Relaxed structures from a DFT study of interstitial H near the interface of GeO2 on Ge(001)

They can include metastable forms and reference structures, such as a clean host or a free molecule. Learned potentials proposed many of the starting structures, and made any amorphous part.

A periodic cell (Ge124H7O63, charge +1), relaxed in r2SCAN:
194
Lattice="11.3532 0 0 0 11.3532 0 0.4811 -0.3806 28.5721" pbc="T T T"
O 5.025 4.861 0.125
H 4.348 9.29 0.058
O 5.77 0.554 0.596
O 3.205 2.842 0.822
O 8.629 8.241 0.767
H 11.14 5.406 0.986
Ge 7.206 1.352 1.32
Ge 2.041 7.448 1.304
Ge 9.814 9.466 1.344
Ge 1.994 1.668 1.4
Ge 4.31 4.045 1.527
Ge 10.188 4.352 1.549
Ge 3.879 9.174 1.493
Ge 7.489 7.132 1.641
Ge 8.619 11.184 2.649
Ge 0.202 2.741 2.749
Ge 0.21 8.382 2.701
Ge 3.052 11.185 2.689
Ge 5.931 2.787 2.84
Ge 2.958 5.635 2.756
Ge 5.76 8.357 2.852
Ge 8.753 5.605 3.03
Ge 10.088 1.259 4.089
Ge 4.494 1.254 4.155
Ge 1.566 4.19 4.197
Ge 1.543 9.882 4.16
Ge 7.206 9.855 4.177
Ge 7.278 4.168 4.321
Ge 4.417 6.912 4.277
Ge 10.229 7.031 4.295
Ge 3.034 2.719 5.54
Ge 8.726 2.687 5.606
Ge 2.982 8.423 5.588
Ge 8.689 8.452 5.584
Ge 0.124 11.251 5.598
Ge 5.825 5.54 5.717
Ge 0.215 5.565 5.701
Ge 5.862 11.251 5.658
Ge 1.582 1.327 6.977
Ge 10.116 4.126 7.048
Ge 7.282 7.018 7.022
Ge 4.417 9.818 7.028
Ge 7.296 1.305 7.06
Ge 4.408 4.096 7.074
Ge 1.622 6.999 7.078
Ge 10.08 9.841 7.056
Ge 2.988 -0.099 8.406
Ge 8.681 5.573 8.423
Ge 8.686 -0.106 8.501
Ge 0.194 2.72 8.454
Ge 5.858 2.705 8.472
Ge 3.021 5.557 8.492
Ge 0.157 8.402 8.457
Ge 5.852 8.41 8.453
Ge 1.599 9.827 9.843
Ge 4.401 1.29 9.859
Ge 10.136 1.31 9.893
Ge 1.587 4.132 9.905
Ge 7.273 4.168 9.851
Ge 4.459 6.98 9.891
Ge 10.084 6.971 9.873
Ge 7.249 9.823 9.905
Ge 0.202 -0.139 11.287
Ge 5.783 -0.125 11.295
Ge 3.022 2.707 11.316
Ge 8.714 2.779 11.256
Ge 5.857 5.542 11.305
Ge 11.501 5.556 11.295
Ge 3.027 8.427 11.27
Ge 8.67 8.386 11.309
Ge 7.214 1.382 12.583
Ge 1.596 6.999 12.649
Ge 1.626 1.245 12.732
Ge 4.43 4.142 12.745
Ge 7.243 6.961 12.737
Ge 10.133 9.801 12.697
Ge 10.108 4.149 12.758
Ge 4.389 9.822 12.781
Ge 8.63 -0.044 13.907
Ge 5.865 2.714 14.149
Ge 11.567 2.669 14.104
Ge 2.97 5.587 14.095
Ge 11.582 8.37 14.136
Ge 8.684 5.592 14.174
Ge 5.792 8.358 14.161
Ge 2.994 -0.132 14.284
Ge 7.324 9.847 15.336
Ge 10.058 1.236 15.405
Ge 1.624 4.111 15.506
Ge 4.533 1.254 15.647
Ge 7.264 4.158 15.584
Ge 10.183 6.947 15.582
Ge 4.277 7.006 15.628
Ge 1.547 9.762 15.733
Ge 9.171 8.925 16.601
Ge 10.89 10.754 16.749
Ge 8.945 2.879 16.824
Ge 3.352 3.026 16.903
Ge 11.349 5.245 16.917
Ge 5.637 5.443 16.902
Ge 6.025 11.119 16.91
Ge 2.928 8.36 17.27
O 10.111 4.065 17.393
O 4.494 4.236 17.578
H 6.893 0.592 17.858
O 8.411 8.772 18.217
H 0.596 5.611 18.254
O 6.407 6.315 18.269
O 10.819 0.153 18.38
O 8.426 2.187 18.401
O 2.559 2.403 18.377
Ge 4.668 9.699 18.353
O 2.108 7.365 18.579
O 3.882 11.046 19.225
O 10.675 7.428 19.42
O 5.479 8.728 19.625
O 1.123 9.665 19.643
O 6.576 3.76 19.668
Ge 9.211 8.374 19.714
Ge 6.363 7.233 19.759
Ge 0.978 7.933 19.804
Ge 8.192 3.054 19.874
Ge 11.123 10.745 19.911
Ge 2.54 2.939 20.02
O 9.509 4.103 20.298
O 3.641 4.287 20.34
O 0.987 3.623 20.369
O 7.942 7.478 20.506
O 9.747 9.834 20.538
Ge 5.325 4.47 20.636
Ge 3.947 0.186 20.873
O 11.676 0.642 20.967
O 5.626 6.139 20.968
O 3.029 1.654 21.104
O 5.622 0.592 21.272
O 7.995 2.017 21.276
Ge 10.907 3.862 21.33
O 1.319 7.527 21.474
O 3.471 10.227 21.905
Ge 6.504 1.807 22.113
O 5.538 3.406 22.164
O 10.99 5.354 22.179
O 10.66 2.644 22.549
Ge 11.386 1.057 22.635
O 5.718 8.457 22.569
H 4.736 3.363 22.798
Ge 0.538 6.684 22.806
Ge 4.428 9.508 23.177
O 10.323 -0.127 23.294
O 1.512 1.086 23.57
H 3.004 4.213 23.63
O 3.378 3.318 23.69
O 7.801 6.498 23.662
O 10.6 7.538 23.674
O 6.801 1.613 23.789
O 1.895 6.149 23.808
Ge 6.213 7.25 23.772
O 4.791 6.186 23.968
O 3.259 8.625 24.128
O 5.026 10.856 24.119
O 7.973 10.466 24.465
Ge 2.177 2.338 24.586
Ge 9.318 6.737 24.617
Ge 3.29 6.937 24.578
Ge 6.558 0.107 24.668
Ge 9.569 -0.218 24.879
O 0.947 3.52 24.892
O 10.042 5.216 25.095
O 6.141 8.313 25.172
H 9.516 1.11 25.604
O 10.314 9.843 25.763
O 3.019 1.571 25.898
Ge 11.232 4.321 26.016
O 8.8 7.608 26.052
O 6.471 0.639 26.321
O 3.16 6.672 26.294
O 1.623 10.421 26.304
Ge 7.16 8.011 26.554
O 10.406 3.009 26.832
O 0.611 7.827 26.756
Ge 11.586 9.525 26.888
Ge 2.719 0.23 26.994
O 0.863 5.171 27.188
O 6.425 6.596 27.246
Ge 1.779 6.676 27.42
O 4.207 10.738 27.382
O 6.966 9.45 27.53
Ge 5.948 10.901 27.578
O 8.133 4.341 27.654
Ge 9.354 3.211 28.243
O 1.845 0.765 28.405
Ge 6.976 5.42 28.436
O 8.594 1.634 28.511
O 11.051 9.885 28.516

A periodic cell (Ge124H7O63, charge +1), relaxed in r2SCAN:
194
Lattice="11.3532 0 0 0 11.3532 0 0.4811 -0.3806 28.5721" pbc="T T T"
O 4.969 4.781 0.096
H 4.303 9.34 0.082
O 5.755 0.566 0.538
O 3.124 2.792 0.81
O 8.541 8.211 0.777
H 11.129 5.411 0.993
Ge 7.183 1.358 1.292
Ge 2.014 7.46 1.296
Ge 9.717 9.467 1.301
Ge 1.963 1.61 1.474
Ge 4.234 4 1.51
Ge 10.172 4.35 1.534
Ge 3.847 9.186 1.517
Ge 7.428 7.094 1.674
Ge 8.569 11.184 2.645
Ge 2.916 5.627 2.739
Ge 0.166 8.409 2.653
Ge 0.162 2.733 2.755
Ge 5.889 2.778 2.822
Ge 3.045 11.176 2.765
Ge 5.718 8.348 2.869
Ge 8.734 5.587 3.033
Ge 10.046 1.255 4.088
Ge 4.488 1.258 4.188
Ge 1.533 4.19 4.194
Ge 1.495 9.873 4.169
Ge 7.17 9.854 4.181
Ge 7.24 4.158 4.311
Ge 4.371 6.898 4.277
Ge 10.204 7.047 4.27
Ge 3.01 2.731 5.544
Ge 8.69 2.686 5.603
Ge 2.942 8.415 5.589
Ge 8.666 8.457 5.577
Ge 11.443 11.258 5.601
Ge 5.798 5.541 5.71
Ge 0.189 5.582 5.689
Ge 5.849 11.252 5.679
Ge 1.554 1.337 6.974
Ge 10.086 4.139 7.033
Ge 7.256 7.026 7.013
Ge 4.384 9.82 7.024
Ge 7.278 1.311 7.074
Ge 4.385 4.106 7.077
Ge 1.593 7.001 7.085
Ge 10.053 9.847 7.057
Ge 2.965 -0.087 8.402
Ge 0.169 2.739 8.445
Ge 8.657 5.586 8.416
Ge 5.829 8.421 8.446
Ge 8.671 -0.095 8.508
Ge 5.838 2.718 8.473
Ge 3.001 5.569 8.494
Ge 11.489 8.414 8.457
Ge 7.255 4.184 9.85
Ge 1.579 9.842 9.841
Ge 4.382 1.305 9.855
Ge 10.119 1.329 9.893
Ge 1.566 4.147 9.899
Ge 4.442 6.996 9.89
Ge 10.062 6.986 9.867
Ge 7.227 9.837 9.901
Ge 0.192 -0.113 11.285
Ge 5.768 -0.104 11.289
Ge 3.009 2.731 11.309
Ge 8.697 2.8 11.257
Ge 5.844 5.564 11.304
Ge 11.484 5.576 11.287
Ge 3.014 8.449 11.268
Ge 8.656 8.406 11.303
Ge 7.195 1.407 12.584
Ge 1.58 7.019 12.64
Ge 1.619 1.273 12.726
Ge 4.415 4.17 12.743
Ge 7.234 6.985 12.732
Ge 10.12 9.827 12.688
Ge 10.098 4.173 12.754
Ge 4.38 9.849 12.776
Ge 8.621 -0.017 13.9
Ge 11.566 2.7 14.097
Ge 2.958 5.62 14.093
Ge 11.578 8.401 14.124
Ge 5.848 2.745 14.151
Ge 8.677 5.62 14.169
Ge 5.787 8.387 14.152
Ge 2.991 -0.094 14.276
Ge 7.316 9.876 15.329
Ge 10.058 1.266 15.389
Ge 1.623 4.137 15.508
Ge 7.256 4.187 15.577
Ge 4.278 7.04 15.614
Ge 10.181 6.982 15.569
Ge 4.518 1.292 15.66
Ge 1.553 9.799 15.713
Ge 9.175 8.961 16.582
Ge 10.893 10.782 16.73
Ge 8.949 2.911 16.799
Ge 6.037 -0.184 16.904
Ge 3.338 3.063 16.936
Ge 11.353 5.288 16.904
Ge 5.637 5.482 16.89
Ge 2.962 8.436 17.25
O 10.101 4.118 17.354
O 4.494 4.277 17.562
H 6.924 0.66 17.818
H 0.588 5.651 18.247
O 6.41 6.479 18.163
O 8.448 8.841 18.211
O 10.828 0.154 18.372
O 8.482 2.21 18.373
O 2.531 2.486 18.429
Ge 4.697 9.773 18.378
O 2.111 7.444 18.528
O 3.954 -0.207 19.263
O 10.719 7.486 19.418
O 6.735 3.965 19.587
O 5.5 8.793 19.638
Ge 6.367 7.273 19.723
Ge 9.237 8.404 19.701
O 1.151 9.732 19.729
Ge 8.257 3.104 19.84
Ge 1.024 7.988 19.796
Ge 11.116 10.784 19.922
Ge 2.614 3.03 20.072
O 9.607 4.124 20.255
O 3.813 4.265 20.332
O 1.117 3.776 20.543
O 7.955 7.517 20.473
O 9.756 9.854 20.561
Ge 5.491 4.495 20.72
Ge 3.99 0.249 20.923
O 5.607 6.219 20.912
O 11.583 0.729 20.969
O 3.012 1.693 21.172
O 8.04 1.974 21.167
Ge 10.947 3.988 21.365
O 1.46 7.497 21.415
O 5.614 0.641 21.46
O 3.498 10.234 21.899
Ge 6.568 1.955 22.093
O 5.8 3.526 22.165
O 10.932 5.52 22.178
O 6.049 8.884 22.514
Ge 11.256 1.137 22.627
O 10.66 2.771 22.587
Ge 0.719 6.685 22.783
H 3.437 2.614 22.865
Ge 4.474 9.481 23.122
O 10.053 0.008 23.194
O 8.528 7.427 23.481
O 1.271 0.975 23.7
O 6.979 1.527 23.74
O 1.98 5.971 23.741
Ge 7.229 8.521 23.732
O 3.477 2.859 23.804
O 11.136 7.692 23.898
O 3.462 8.34 23.907
H 4.502 4.826 24.054
O 4.748 5.754 24.201
O 7.823 10.26 24.289
O 4.908 10.78 24.251
Ge 6.434 0.139 24.604
Ge 2.087 2.215 24.648
Ge 3.347 6.714 24.56
Ge 9.48 -0.313 24.793
Ge 9.745 7.032 24.768
O 0.959 3.511 24.884
O 10.149 5.367 25.122
O 6.274 8.183 25.139
O 10.366 9.769 25.547
H 9.122 0.866 25.662
Ge 11.271 4.332 26.003
O 2.754 1.522 26.097
O 8.88 7.621 26.205
O 6.586 0.524 26.276
O 3.068 6.855 26.285
O 1.614 10.225 26.394
Ge 7.185 7.909 26.622
O 10.36 3.041 26.772
O 11.747 7.729 26.886
Ge 11.479 9.452 26.88
Ge 2.651 0.096 27.084
O 0.933 5.115 27.198
O 6.376 6.555 27.3
O 4.226 10.7 27.288
Ge 1.739 6.679 27.429
O 6.951 9.385 27.542
Ge 5.95 10.842 27.552
O 8.093 4.325 27.662
Ge 9.346 3.217 28.217
O 10.738 9.926 28.385
O 8.598 1.633 28.495
Ge 6.92 5.355 28.477
O 1.825 0.482 28.565

A periodic cell (Ge124H7O63, charge +1), relaxed in r2SCAN:
194
Lattice="11.3532 0 0 0 11.3532 0 0.4811 -0.3806 28.5721" pbc="T T T"
O 5.014 4.834 0.145
H 4.289 9.333 0.057
O 5.782 0.511 0.549
O 3.177 2.834 0.842
O 8.621 8.248 0.77
H 11.135 5.405 1.018
Ge 7.184 1.341 1.302
Ge 2.026 7.458 1.343
Ge 1.967 1.668 1.443
Ge 9.808 9.463 1.37
Ge 4.287 4.032 1.549
Ge 3.857 9.197 1.503
Ge 10.172 4.352 1.559
Ge 7.474 7.144 1.643
Ge 0.187 8.379 2.737
Ge 3.027 11.188 2.722
Ge 8.602 11.192 2.653
Ge 0.178 2.748 2.777
Ge 5.911 2.767 2.844
Ge 2.943 5.632 2.775
Ge 5.742 8.369 2.853
Ge 8.73 5.607 3.033
Ge 10.067 1.261 4.104
Ge 4.477 1.251 4.178
Ge 1.547 4.195 4.219
Ge 1.524 9.881 4.187
Ge 7.192 9.862 4.185
Ge 7.256 4.163 4.321
Ge 4.404 6.92 4.284
Ge 10.204 7.022 4.316
Ge 3.018 2.724 5.558
Ge 8.707 2.691 5.615
Ge 2.97 8.425 5.605
Ge 8.67 8.456 5.598
Ge 0.104 11.256 5.616
Ge 5.811 5.542 5.72
Ge 0.198 5.567 5.724
Ge 5.851 11.252 5.675
Ge 1.564 1.332 6.993
Ge 7.264 7.021 7.033
Ge 4.404 9.82 7.044
Ge 7.282 1.311 7.073
Ge 4.393 4.104 7.085
Ge 10.096 4.126 7.063
Ge 1.608 7.005 7.094
Ge 10.062 9.846 7.071
Ge 2.975 -0.093 8.419
Ge 8.665 5.579 8.434
Ge 8.672 -0.097 8.515
Ge 0.176 2.725 8.47
Ge 5.846 2.714 8.482
Ge 3.008 5.564 8.505
Ge 0.144 8.41 8.47
Ge 5.837 8.413 8.468
Ge 4.392 1.299 9.867
Ge 10.119 1.318 9.911
Ge 1.573 4.141 9.915
Ge 7.258 4.177 9.866
Ge 4.445 6.985 9.909
Ge 10.072 6.977 9.881
Ge 1.585 9.835 9.857
Ge 7.235 9.831 9.916
Ge 0.19 -0.128 11.301
Ge 5.772 -0.114 11.306
Ge 3.013 2.719 11.32
Ge 8.699 2.793 11.274
Ge 5.845 5.55 11.324
Ge 11.491 5.567 11.305
Ge 3.013 8.436 11.286
Ge 8.659 8.392 11.314
Ge 7.195 1.399 12.6
Ge 1.623 1.259 12.736
Ge 1.581 7.009 12.668
Ge 7.238 6.972 12.749
Ge 10.119 9.805 12.701
Ge 4.411 4.151 12.759
Ge 10.1 4.166 12.77
Ge 4.382 9.832 12.791
Ge 8.62 -0.036 13.904
Ge 11.572 2.69 14.103
Ge 2.961 5.602 14.115
Ge 5.837 2.725 14.17
Ge 8.68 5.611 14.192
Ge 5.789 8.372 14.171
Ge 11.566 8.383 14.151
Ge 2.986 -0.12 14.288
Ge 7.313 9.87 15.344
Ge 10.069 1.241 15.379
Ge 1.614 4.126 15.527
Ge 7.247 4.175 15.583
Ge 4.28 7.021 15.64
Ge 10.171 6.976 15.614
Ge 4.508 1.256 15.674
Ge 1.543 9.777 15.734
Ge 9.166 8.973 16.615
Ge 8.93 2.867 16.765
Ge 10.903 10.788 16.765
Ge 3.328 3.031 16.934
Ge 11.33 5.255 16.934
Ge 5.639 5.463 16.923
Ge 6.005 11.119 16.933
O 10.06 4.087 17.329
Ge 2.927 8.38 17.272
O 4.512 4.223 17.543
H 6.868 0.605 17.873
O 8.382 8.878 18.227
O 8.467 2.115 18.319
H 0.538 5.563 18.304
O 6.356 6.391 18.283
O 10.893 0.195 18.395
O 2.53 2.48 18.438
Ge 4.658 9.706 18.4
O 2.066 7.356 18.534
O 3.908 11.074 19.277
O 10.632 7.491 19.357
O 6.786 3.885 19.564
O 1.159 9.664 19.643
Ge 9.199 8.468 19.709
O 5.439 8.727 19.684
Ge 8.296 2.992 19.802
Ge 6.364 7.25 19.806
Ge 0.944 7.937 19.755
Ge 11.193 10.783 19.926
Ge 2.682 3.027 20.077
O 9.708 3.939 20.168
O 3.855 4.32 20.254
O 7.947 7.575 20.526
O 9.796 9.896 20.548
O 1.202 3.756 20.621
Ge 5.535 4.413 20.673
Ge 4.028 0.225 20.921
O 0.441 0.642 21.005
O 5.774 6.111 21.052
O 3.177 1.733 21.158
O 8.074 1.912 21.161
O 5.699 0.528 21.373
Ge 10.979 3.822 21.356
O 1.228 7.492 21.432
O 3.469 10.284 21.956
Ge 6.593 1.855 22.068
O 5.736 3.403 22.11
O 10.834 5.335 22.18
O 5.595 8.377 22.511
O 10.687 2.608 22.573
Ge 11.493 1.061 22.677
Ge 11.714 6.707 22.736
H 4.005 3.035 23.219
Ge 4.414 9.521 23.198
O 10.508 -0.182 23.363
O 1.635 1.209 23.573
O 7.705 6.348 23.594
Ge 6.178 7.174 23.634
O 10.4 7.567 23.567
O 6.925 1.589 23.743
O 3.473 3.489 23.889
H 4.507 5.15 23.897
O 4.583 6.134 23.89
O 1.626 6.274 23.884
O 3.236 8.624 24.137
O 5.09 10.779 24.191
O 8.017 10.424 24.424
Ge 6.631 0.115 24.624
Ge 2.226 2.476 24.627
Ge 9.221 6.697 24.558
Ge 3.031 6.979 24.611
Ge 9.606 -0.252 24.871
O 0.942 3.602 24.907
O 9.99 5.226 25.08
O 5.987 8.118 25.087
H 9.509 1.093 25.56
O 10.259 9.824 25.85
O 2.962 1.702 26.008
Ge 11.19 4.351 26.014
O 8.667 7.596 25.953
O 6.512 0.647 26.28
O 3.111 6.588 26.29
O 1.565 10.533 26.281
Ge 7.031 7.949 26.485
O 0.706 7.89 26.698
O 10.376 3.024 26.819
Ge 11.598 9.561 26.908
Ge 2.675 0.306 27.017
O 0.745 5.23 27.228
O 6.351 6.551 27.247
O 6.832 9.413 27.4
O 4.171 10.798 27.351
Ge 1.741 6.678 27.466
Ge 5.914 10.925 27.514
O 8.119 4.353 27.664
Ge 9.343 3.218 28.244
O 1.806 0.743 28.463
O 8.583 1.641 28.51
Ge 6.951 5.413 28.454
O 11.116 9.848 28.562

A periodic cell (Ge124H7O63, net moment 1 μB), relaxed in r2SCAN:
194
Lattice="11.3532 0 0 0 11.3532 0 0.4811 -0.3806 28.5721" pbc="T T T"
O 5.026 4.83 0.125
H 4.455 9.211 0.187
O 5.861 0.418 0.549
O 3.185 2.812 0.819
O 8.641 8.165 0.812
H 11.174 5.386 1.051
Ge 7.237 1.289 1.29
Ge 2.004 1.622 1.439
Ge 2.132 7.404 1.415
Ge 9.812 9.402 1.362
Ge 4.307 4.01 1.528
Ge 10.217 4.323 1.58
Ge 3.924 9.145 1.604
Ge 7.463 7.079 1.651
Ge 0.261 8.359 2.718
Ge 8.646 11.149 2.665
Ge 3.094 11.175 2.736
Ge 0.227 2.715 2.783
Ge 5.947 2.739 2.809
Ge 3.007 5.585 2.85
Ge 5.799 8.324 2.924
Ge 8.749 5.566 3.034
Ge 10.109 1.231 4.108
Ge 4.52 1.247 4.183
Ge 1.594 4.15 4.244
Ge 7.244 9.832 4.213
Ge 1.559 9.875 4.184
Ge 7.284 4.121 4.32
Ge 4.467 6.867 4.343
Ge 10.232 7.018 4.285
Ge 3.06 2.698 5.58
Ge 8.741 2.662 5.612
Ge 3.002 8.402 5.597
Ge 8.721 8.436 5.609
Ge 0.15 11.243 5.625
Ge 0.225 5.558 5.701
Ge 5.886 11.237 5.674
Ge 5.877 5.504 5.757
Ge 1.599 1.318 7.005
Ge 10.126 4.119 7.048
Ge 7.314 7.006 7.046
Ge 4.43 9.807 7.034
Ge 7.312 1.294 7.075
Ge 4.428 4.088 7.101
Ge 1.631 6.993 7.083
Ge 10.103 9.834 7.073
Ge 3.005 -0.108 8.418
Ge 8.708 5.569 8.437
Ge 8.703 -0.11 8.511
Ge 0.208 2.725 8.461
Ge 5.876 2.698 8.486
Ge 3.033 5.56 8.497
Ge 0.177 8.4 8.468
Ge 5.867 8.404 8.456
Ge 1.61 9.831 9.85
Ge 4.412 1.292 9.863
Ge 10.145 1.318 9.896
Ge 1.596 4.144 9.908
Ge 7.284 4.175 9.854
Ge 4.464 6.99 9.895
Ge 10.101 6.975 9.88
Ge 7.257 9.825 9.906
Ge 0.213 -0.127 11.286
Ge 5.791 -0.118 11.292
Ge 3.034 2.723 11.31
Ge 8.722 2.791 11.256
Ge 5.866 5.554 11.301
Ge 11.513 5.569 11.299
Ge 3.035 8.443 11.275
Ge 8.68 8.393 11.306
Ge 7.212 1.402 12.572
Ge 1.593 7.025 12.647
Ge 1.632 1.271 12.72
Ge 4.434 4.167 12.738
Ge 7.246 6.979 12.731
Ge 10.135 9.818 12.689
Ge 10.11 4.169 12.752
Ge 4.391 9.848 12.778
Ge 8.63 -0.021 13.886
Ge 5.867 2.737 14.137
Ge 11.571 2.695 14.088
Ge 2.97 5.621 14.078
Ge 5.792 8.382 14.145
Ge 11.58 8.395 14.136
Ge 8.684 5.611 14.168
Ge 2.998 -0.09 14.273
Ge 7.312 9.882 15.31
Ge 10.059 1.264 15.375
Ge 1.619 4.15 15.478
Ge 4.526 1.302 15.644
Ge 7.266 4.173 15.572
Ge 4.275 7.042 15.604
Ge 10.172 6.973 15.58
Ge 1.546 9.812 15.71
Ge 9.154 8.96 16.573
Ge 10.873 10.78 16.724
Ge 8.953 2.893 16.808
Ge 6.032 -0.181 16.887
Ge 3.331 3.082 16.889
Ge 11.351 5.276 16.904
Ge 5.634 5.474 16.859
Ge 2.954 8.453 17.23
O 10.134 4.071 17.365
O 4.456 4.313 17.546
H 6.925 0.654 17.799
O 6.442 6.444 18.125
H 0.599 5.664 18.235
O 8.377 8.879 18.182
O 10.728 0.184 18.343
O 8.441 2.148 18.347
O 2.475 2.501 18.331
Ge 4.68 9.785 18.348
O 2.069 7.527 18.535
O 3.89 -0.238 19.221
O 10.664 7.574 19.318
O 6.602 3.837 19.489
O 5.496 8.784 19.576
Ge 6.338 7.258 19.67
Ge 9.162 8.436 19.675
O 1.059 9.844 19.722
Ge 8.127 2.999 19.826
Ge 0.946 8.099 19.756
Ge 10.99 10.856 19.919
Ge 2.466 3.003 19.996
O 9.452 4.051 20.219
O 0.978 3.843 20.318
O 3.719 4.167 20.343
O 7.917 7.486 20.432
O 9.662 9.877 20.547
Ge 5.4 4.439 20.627
O 5.533 6.169 20.801
Ge 3.802 0.291 20.868
O 11.308 0.851 20.946
O 2.639 1.581 20.991
O 7.902 1.927 21.192
Ge 10.86 4.007 21.242
O 5.4 0.842 21.315
O 1.302 7.628 21.401
O 10.767 5.6 21.907
O 3.299 10.321 21.874
Ge 6.415 1.994 22.125
O 5.872 3.677 22.153
O 5.404 8.425 22.45
Ge 11.146 1.225 22.643
O 10.769 2.93 22.613
Ge 0.419 6.779 22.655
H 7.032 5.264 23.028
Ge 4.2 9.518 23.124
O 9.858 0.241 23.231
O 7.267 6.161 23.314
Ge 5.84 7.111 23.547
O 3.458 2.664 23.593
O 10.636 7.709 23.643
O 1.173 0.961 23.688
O 6.731 1.598 23.775
H 3.788 3.539 23.837
O 1.607 6.133 23.758
O 4.42 6.096 23.816
O 3.014 8.616 24.038
O 4.849 10.782 24.145
Ge 3.005 6.915 24.466
O 7.777 10.444 24.534
Ge 6.361 0.118 24.63
Ge 2.139 2.11 24.592
Ge 9.304 -0.075 24.859
O 1.201 3.506 25.039
O 6.035 8.117 24.976
O 10.354 5.364 25.247
Ge 10.205 7.1 25.232
O 10.372 10.066 25.525
H 9.19 1.147 25.738
O 2.85 1.274 25.945
O 8.75 7.705 25.931
Ge 11.417 4.252 26.111
O 2.947 6.708 26.183
O 6.261 0.625 26.3
Ge 7.067 7.905 26.349
O 11.461 7.752 26.39
O 1.671 10.019 26.537
O 10.454 2.973 26.828
Ge 11.385 9.516 26.799
Ge 2.646 0.006 27.105
O 6.458 6.474 27.121
O 0.907 5.15 27.344
O 6.853 9.335 27.341
Ge 1.681 6.762 27.435
O 4.16 10.603 27.532
Ge 5.903 10.808 27.542
O 8.169 4.297 27.685
Ge 9.407 3.177 28.252
Ge 6.978 5.387 28.403
O 10.809 9.794 28.404
O 1.791 0.618 28.501
O 8.645 1.595 28.504
